Y6C2N (010) (space group C2/m, monoclinic), 5.3 Å thick / r2SCAN / surface energy per unit area 1.48 J m-2
Sn4AuNi2 (10-11) (space group R-3m, rhombohedral), 10.9 Å thick / SG4 (remark: doubtful: it includes the strain energy of another functional's geometry) / surface energy per unit area 0.93 J m-2
In2Sc3LuF14 (space group Imm2, orthorhombic) / r2SCAN / formation enthalpy -3.79 eV per atom
NbHfVC3 (space group P3m1, trigonal), neutral v_V, 24-atom simulation cell, with respect to the elemental phases / PBEsol / defect formation enthalpy ΔH_f 6.15 eV